{"compound": "orthorhombic Ba2MgAs2", "space_group": "Cmc2_1", "method": "HSE06 with spin–orbit coupling", "intrinsic electrical conductivity divided by the relaxation time at 600 K [×10¹⁸ per Ω m s]": 5e-06}
{"compound": "SmIr3B2", "space_group": "P6/mmm", "method": "HSE", "intrinsic electrical conductivity divided by the relaxation time at 300 K [×10¹⁸ per Ω m s]": 360, "intrinsic electrical conductivity divided by the relaxation time at 600 K [×10¹⁸ per Ω m s]": 360, "intrinsic electrical conductivity divided by the relaxation time at 900 K [×10¹⁸ per Ω m s]": 360}
{"compound": "monoclinic AsS2", "space_group": "P2_1", "method": "HSE06 with spin–orbit coupling", "relaxation-time-normalized electrical conductivity of the undoped crystal along its most conductive axis at 900 K [×10¹⁸ per Ω m s]": 4.3e-05, "intrinsic conductivity per relaxation time σ/τ at 900 K along the second most conductive axis [×10¹⁸ per Ω m s]": 9.8e-06, "undoped electrical conductivity normalised by relaxation time τ (third principal axis, 900 K) [×10¹⁸ per Ω m s]": 5.2e-06}
{"compound": "BaZrN2", "space_group": "P4/nmm", "method": "HSE06 with spin–orbit coupling", "intrinsic electrical conductivity divided by the relaxation time at 900 K [×10¹⁸ per Ω m s]": 3.8e-05}